First-principles data

Task: estimate the optB88-vdW//rev-vdW-DF2 result for the reaction Ni(cyclo[CCHCHCHCH])* → Ni* + cyclo[CCHCHCHCH]* on Ni/Si-terminated NiSi(010) (axes b < a < c) (remark: the same calculation in rev-vdW-DF2 missed its lab check; the saddle has no imaginary mode on a rigid slab).
Answer: transition-state energy relative to the adsorbed reactant 0.43 eV